Simulation summary

PBEsol run on Mn3Ni (1 0 0) surface (space group I4/mmm), film thickness 7.0 Å (remark: doubtful) finished: average nearest-neighbour interatomic distance = 2.407 Å, film thickness measured between the outermost atomic centers = 5.351 Å, shortest interatomic contact = 2.383 Å
r2SCAN+D3(BJ) run on PdCo2Ta4Se12 (space group C2/m), two-dimensional crystal, 2 layers thick finished: average nearest-neighbour interatomic distance = 2.447 Å, thickness between the outermost atoms = 11.82 Å, average layer spacing d_avg = 6.571 Å
r2SCAN run on Ru2Ni (0 0 1) surface (space group Cmcm), film thickness 10.5 Å finished: average nearest-neighbour interatomic distance = 2.539 Å, film thickness measured between the outermost atomic centers = 8.415 Å, shortest interatomic contact = 2.532 Å
PBEsol run on TiNiCu2, (010) film, about 8 Å thick (on the ordered crystal's own axes), with Ag for the outermost Cu finished: average nearest-neighbour interatomic distance = 2.425 Å, thickness between the outermost atoms = 6.492 Å, distance from a substituted site to the nearest host atom in the film = 2.570 Å
r2SCAN run on TiTaMoCo (space group F-43m), (110) surface, 4.3 Å film finished: average nearest-neighbour interatomic distance = 2.469 Å, film thickness measured between the outermost atomic centers = 2.192 Å, shortest interatomic contact = 2.437 Å
HSE06 run on BaTiO3 (1 0 0) surface (space group C2/m), film thickness 12.9 Å finished: average nearest-neighbour interatomic distance = 1.981 Å, film thickness measured between the outermost atomic centers = 10.80 Å, shortest interatomic contact = 1.758 Å
r2SCAN run on BaMg3 (1 1 0) surface (space group Fm-3m), film thickness 22.0 Å finished: average nearest-neighbour interatomic distance = 3.291 Å, film thickness measured between the outermost atomic centers = 20.83 Å, shortest interatomic contact = 3.069 Å
r2SCAN+rVV10 run on InNbO3 (space group R-3), sheet, 1 layer finished: average nearest-neighbour interatomic distance = 2.011 Å, thickness between the outermost atoms = 5.044 Å, lattice constant a = 5.272 Å
r2SCAN run on BaCaCu2Si2 (11-20) surface (space group P-3m1), film thickness 8.2 Å finished: average nearest-neighbour interatomic distance = 2.582 Å, film thickness measured between the outermost atomic centers = 6.699 Å, shortest interatomic contact = 2.278 Å
r2SCAN run on CsI2Br (0 0 1) surface (space group Pnma), film thickness 4.8 Å finished: average nearest-neighbour interatomic distance = 3.024 Å, film thickness measured between the outermost atomic centers = 5.106 Å, shortest interatomic contact = 2.809 Å
r2SCAN run on Mg3Y3CuGe2 (10-10) surface (space group P-62m), film thickness 12.4 Å finished: average nearest-neighbour interatomic distance = 2.817 Å, film thickness measured between the outermost atomic centers = 11.25 Å, shortest interatomic contact = 2.718 Å
PBEsol run on NaCl-type NpS (0 0 1) surface, film thickness 13.5 Å finished: average nearest-neighbour interatomic distance = 2.670 Å, film thickness measured between the outermost atomic centers = 11.17 Å, shortest interatomic contact = 2.612 Å
r2SCAN run on ZrTaIr2 (1 1 0) surface (space group P4/mmm), film thickness 6.3 Å finished: average nearest-neighbour interatomic distance = 2.717 Å, film thickness measured between the outermost atomic centers = 4.726 Å, shortest interatomic contact = 2.608 Å
r2SCAN run on SrNi4Ga2 (1 0 1) surface (space group I4/mcm), film thickness 5.2 Å finished: average nearest-neighbour interatomic distance = 2.443 Å, film thickness measured between the outermost atomic centers = 4.429 Å, shortest interatomic contact = 2.293 Å
r2SCAN run on ScPd2Ga (space group P63/mmc), (10-10) surface, 11.1 Å film finished: average nearest-neighbour interatomic distance = 2.584 Å, film thickness measured between the outermost atomic centers = 9.713 Å, shortest interatomic contact = 2.504 Å
r2SCAN run on BaIr (11-20) surface (space group P6_3/mmc), film thickness 5.3 Å finished: average nearest-neighbour interatomic distance = 2.786 Å, film thickness measured between the outermost atomic centers = 3.496 Å, shortest interatomic contact = 2.422 Å
HSE06 run on Tl2PtCl6 (1 1 1) surface (space group Fm-3m), film thickness 16.8 Å finished: average nearest-neighbour interatomic distance = 2.563 Å, film thickness measured between the outermost atomic centers = 14.24 Å, shortest interatomic contact = 2.313 Å
PBEsol run on ordered In0.5Ga0.5N, thin film exposing the (100) face, ~8 Å slab cut parallel to {11-20} of the hexagonal parent structure, with Sc occupying the outermost In sites finished: average nearest-neighbour interatomic distance = 1.959 Å, thickness between the outermost atoms = 6.763 Å, distance from a substituted site to the nearest host atom in the film = 1.995 Å
r2SCAN run on Sc2Pd2Ga (space group Immm), (001) surface, 11.5 Å film finished: average nearest-neighbour interatomic distance = 2.650 Å, film thickness measured between the outermost atomic centers = 10.37 Å, shortest interatomic contact = 2.571 Å
r2SCAN run on CdHg2Se2Te (1 0 0) surface (space group Cmc2_1), film thickness 13.2 Å finished: average nearest-neighbour interatomic distance = 2.657 Å, film thickness measured between the outermost atomic centers = 11.38 Å, shortest interatomic contact = 2.563 Å
r2SCAN run on RhSn4 (1 0 0) surface (space group P4/nbm), film thickness 12.6 Å finished: average nearest-neighbour interatomic distance = 2.657 Å, film thickness measured between the outermost atomic centers = 11.89 Å, shortest interatomic contact = 2.577 Å
r2SCAN run on ordered In0.75Al0.25N (11-20) surface (space group R-3m), film thickness 8.0 Å finished: average nearest-neighbour interatomic distance = 2.151 Å, film thickness measured between the outermost atomic centers = 6.621 Å, shortest interatomic contact = 1.904 Å
PBEsol run on Co5Al (10-10) surface (space group P-62m), film thickness 7.4 Å finished: average nearest-neighbour interatomic distance = 2.360 Å, film thickness measured between the outermost atomic centers = 5.977 Å, shortest interatomic contact = 2.326 Å
PBEsol run on RhPdNiAl (space group F-43m), (110) surface, 8.4 Å film finished: average nearest-neighbour interatomic distance = 2.495 Å, film thickness measured between the outermost atomic centers = 6.309 Å, shortest interatomic contact = 2.456 Å
PBEsol run on PdAuAl4, thin film exposing the (101) face, t_film ≈ 14 Å, surface ∥ parent {111}_cubic, outermost Al → Ga finished: average nearest-neighbour interatomic distance = 2.534 Å, thickness between the outermost atoms = 11.74 Å, distance from a substituted site to the nearest host atom in the film = 2.503 Å
PBEsol run on Zr3Mn2Zn (space group P4/mmm), (101) surface, 12.1 Å film finished: average nearest-neighbour interatomic distance = 2.675 Å, film thickness measured between the outermost atomic centers = 11.21 Å, shortest interatomic contact = 2.485 Å
r2SCAN run on MoPt2Si2Ge (space group Pmc21), (010) surface, 9.3 Å film finished: average nearest-neighbour interatomic distance = 2.430 Å, film thickness measured between the outermost atomic centers = 7.806 Å, shortest interatomic contact = 2.360 Å
HSE06 run on CaB2C2 (1 0 0) surface (space group I4/mcm), film thickness 8.0 Å finished: average nearest-neighbour interatomic distance = 1.687 Å, film thickness measured between the outermost atomic centers = 6.954 Å, shortest interatomic contact = 1.409 Å
r2SCAN run on V4AgS8 (space group I-4m2), (001) surface, 4.8 Å film finished: average nearest-neighbour interatomic distance = 2.280 Å, film thickness measured between the outermost atomic centers = 3.073 Å, shortest interatomic contact = 2.246 Å
r2SCAN run on BaSrPt2Ga2 (11-20) surface (space group P-3m1), film thickness 8.7 Å finished: average nearest-neighbour interatomic distance = 2.717 Å, film thickness measured between the outermost atomic centers = 6.809 Å, shortest interatomic contact = 2.410 Å
r2SCAN run on CaTi2Ga4 (1 0 0) surface (space group I4/mmm), film thickness 3.4 Å finished: average nearest-neighbour interatomic distance = 2.601 Å, film thickness measured between the outermost atomic centers = 2.653 Å, shortest interatomic contact = 2.330 Å
r2SCAN run on AgCu2 (1 1 0) surface (space group I4/mmm), film thickness 9.6 Å finished: average nearest-neighbour interatomic distance = 2.504 Å, film thickness measured between the outermost atomic centers = 7.970 Å, shortest interatomic contact = 2.401 Å